1. decomposition of surface-bound CH3CH2I to surface-bound CH3CHI and hydrogen adatom on Ru(0001): r2SCAN+rVV10//rev-vdW-DF2 (remark: not checked against measurements) reaction energy (each species adsorbed separately) 1.46 eV
2. decomposition of adsorbed MoCl to Mo and Cl adatoms on Mo(321) precovered with 16.2 × 10¹⁴ Si atoms/cm², surface cell area 1.11 nm²: optB88-vdW//rev-vdW-DF2 (remark: this method puts whole depositions too far uphill; the surface itself rearranges; the layer rearranges into a higher form than its reference, and a lower one may exist) reaction energy (each species adsorbed separately) 0.19 eV
3. amorphous SiO2 surface with an OH density of 4.1 nm⁻², reaction O-[C5H15N2Si]* + HfCl4 → O-HfCl3* + [C5H15N2Si]Cl at a full inhibitor layer of tris(dimethylamino)(methyl)silane (bound by SiMe(NMe2)3 + H* → SiC5H15N2* + C2H7N; 1.4 per nm²), 1.45 nm² supercell: ωB97M-V//r2SCAN+rVV10 (remark: not checked against measurements; one patch of a glass that a learned potential made; other bonds change too; the slab has a lower form) reaction energy (from the separated reactants to the adsorbed products) -1.15 eV, reaction energy (from the separated reactants to the separated products) -0.30 eV
4. Rh(111) whose terrace holds 6.0 Cl atoms per nm², etch step *RhCl + *Cl → RhCl2(g) (the Rh is an adatom, and takes Cl from the terrace), 0.99 nm² surface cell: rev-vdW-DF2//r2SCAN+rVV10 (remark: not checked against measurements; another form of the site takes a further ligand with no barrier; its electronic state is in doubt; other bonds change too; r2SCAN+rVV10's magnetism here may be an artefact) reaction energy (to the adsorbed products, before desorption) -0.09 eV
5. surface reaction SiHN(CH3)2_ads → N(CH3)2_ads + SiH_ads on CoSi2(111), Si termination: r2SCAN+rVV10//rev-vdW-DF2 (remark: not checked against measurements) reaction energy (each species adsorbed separately) -0.26 eV
6. decomposition of surface-bound CH2CC to surface-bound CHCC and hydrogen adatom on Ni(111): rev-vdW-DF2 (remark: not checked against measurements) reaction energy (each species adsorbed separately) 0.17 eV
7. Si(100)-(2×1), with one Cl on each dimer atom, etch step (*Si)2(*SiCl)Si• + HF(g) → (*Si)2(*SiCl)SiF + H(g) (the dangling bond taking F from HF), 1.18 nm² cell: RPBE//r2SCAN+rVV10 (remark: not checked against measurements) reaction energy (from the separated reactants to the separated products) 0.44 eV
8. Al(CH3CH(CH2)CH3)2* + Ta(CH3)3Cl2* → Al(CH3CH(CH2)CH3)2Cl* + Ta(CH3)3Cl* on the Al-terminated Al3Ta(110) surface: RPBE//rev-vdW-DF2 (remark: this method puts whole depositions too far uphill; an adsorbed state has a lower form, perhaps behind a barrier; a pose with a barely broken bond is lower) reaction energy (each species adsorbed separately) -1.32 eV
9. AlH(CH3)2F* + RhF5* → Rh(CH3)F5* + AlH(CH3)F* on RhAl(110) (Al/Rh termination): rev-vdW-DF2 (remark: this method puts whole depositions too far uphill; a pose with a barely broken bond is lower) reaction energy (each species adsorbed separately) 0.70 eV
10. amorphous Si3N4 with 4.3 NH2 and 4.3 NH per nm², reaction Mo(MeCp)(CO)2(NO) → Mo(MeCp)(CO)(NO)* + CO (Mo(MeCp)(CO)2(NO) = dicarbonyl(methylcyclopentadienyl)(nitrosyl)molybdenum) at a full inhibitor layer of acetic acid (bound by AcOH + NH2* → C2H3O2* + NH3; 4.3 per nm²), 1.16 nm² cell: r2SCAN+rVV10 (remark: not checked against measurements; its edge-sharing tetrahedra may be unusually reactive; one patch of a glass that a learned potential made; the slab has a lower form) reaction energy (from the separated reactants to the adsorbed products) 1.09 eV, reaction energy (from the separated reactants to the separated products) 1.29 eV
11. the reaction RuCl2(CO)3* + Al* → RuCl(CO)3* + AlCl* on Al-terminated RuAl(100): RPBE//rev-vdW-DF2 (remark: this method puts whole depositions too far uphill) reaction energy (each species adsorbed separately) -0.30 eV
12. amorphous Al2O3 surface with an OH density of 7.2 nm⁻², reaction O-H* + MoCl5 → O-MoCl4* + HCl at a full inhibitor layer of acetic acid (bound by AcOH + OH* → C2H3O2* + H2O; 5.4 per nm²), 1.11 nm² supercell: r2SCAN+rVV10 (remark: not checked against measurements; a product has no bond to the surface, and might desorb; a surface atom is drawn up, over an unknown barrier; one patch of a glass that a learned potential made; other bonds change too; the reference layer relaxed to a lower form; the slab has a lower form) reaction energy (from the separated reactants to the adsorbed products) 0.59 eV, reaction energy (from the separated reactants to the separated products) 0.97 eV
13. otherwise H-covered GaN(0001) surface at −1.5% biaxial in-plane strain, reaction NH2* + H* → NH3(g) (recombinative desorption) at two neighbouring top atoms (Ga-NH2 and Ga-H), 3/4 ML H, 1.02 nm² supercell: rev-vdW-DF2//r2SCAN+rVV10 (remark: not checked against measurements; the surface rearranged as it relaxed) reaction energy (to the separated products) 2.71 eV, reaction energy (to the adsorbed products, before desorption) 1.06 eV, desorption energy of the gaseous product 1.65 eV
14. elementary step MoO(NH2)Cl* → MoO(NH)Cl* + H* on β-Mo2N(001) (Mo/N termination): r2SCAN+rVV10//rev-vdW-DF2 (remark: this method puts whole depositions too far uphill) reaction energy (each species adsorbed separately) 0.34 eV
15. W(110) whose terrace holds 0.9 O atoms per nm², etch step *W + *O → WO(g) (the W is an adatom, and takes O from the terrace), 1.13 nm² surface cell: r2SCAN+rVV10 (remark: not checked against measurements; its electronic state is in doubt) reaction energy (to the separated products) 7.34 eV, desorption energy of the gaseous product 6.54 eV, desorption energy of the gaseous product (from its lowest adsorbed form found) 6.71 eV
16. cyclo[CH2CH2CH2CH2CH2]* → cyclo[CH2CH2CH2CH2CH]* + H* on Al/Ni-terminated NiAl(110): rev-vdW-DF2 (remark: not checked against measurements) reaction energy (each species adsorbed separately) 0.67 eV
17. CH3CH(CH3)NC(CH3)NC(CH2)CH3* dissociation to CH3CH(CH3)NC(CH3)NC(CH)CH3* + H* on the CoSi(100) surface exposing both Co and Si: optB88-vdW//rev-vdW-DF2 (remark: not checked against measurements) reaction energy (each species adsorbed separately) 1.15 eV
18. the reaction Si2H6* + F* → SiH3SiH2* + HF* on Si-terminated PtSi(011) (axes b < a < c): r2SCAN+rVV10//rev-vdW-DF2 (remark: not checked against measurements) reaction energy (each species adsorbed separately) 0.88 eV
19. hydrogenated amorphous silicon carbon nitride (SiCN:H) with 39 at.% H (model composition Si36N22C28H54), reaction Si-C + HBr → Si-Br + H-C of one molecule with one Si-C bond, single typical site: bond length 1.87 Å, Si under attack with 1 N and 3 C neighbors, departing C with 2 H and 2 Si neighbors and angles to the bond of 105°, 113° and 117°: r2SCAN on r2SCAN+rVV10 geometries (remark: the same calculation in r2SCAN+rVV10 missed its lab check on reaction energies; the glass is a bond-switching model) reaction energy (from the free gas and the empty glass, negative if favourable) 0.68 eV
20. SiClI3(ads) → SiClI2(ads) + I(ads) on Si-terminated tetragonal MoSi2(112): RPBE//rev-vdW-DF2 (remark: not checked against measurements; an adsorbate has partly split) reaction energy (each species adsorbed separately) -0.41 eV
21. decomposition of surface-bound BH2Cl to surface-bound BH2 and chlorine adatom on Ir(111): RPBE//rev-vdW-DF2 (remark: not checked against measurements) reaction energy (each species adsorbed separately) 0.00 eV
22. AlN (10-10) surface, OH:Al = 1:1 and H:N = 1:1 in the top layer, OH on Al and H on N, reaction O-H* + HfCl4 → O-HfCl3* + HCl (first ligand exchange), 0.93 nm² surface cell: ωB97M-V//r2SCAN+rVV10 (remark: not checked against measurements; other bonds change too) reaction energy (from the separated reactants to the separated products) -1.22 eV
23. clean In2O3(111) surface of the bixbyite phase, ligand transfer O* + SF4 → O-SF3* + F*, which hands F to a top In atom (originally bonded to 5 O), 1.78 nm² surface cell: rev-vdW-DF2//r2SCAN+rVV10 (remark: not checked against measurements; other bonds change too; the ligand ends on another atom) reaction energy (from the separated reactants to the product) -2.25 eV
24. CH3CH2CH3_ads → CH3CH2CH2_ads + H_ads on silicon-terminated TiSi2(111) with the C54 structure: RPBE//rev-vdW-DF2 (remark: not checked against measurements) reaction energy (each species adsorbed separately) 0.43 eV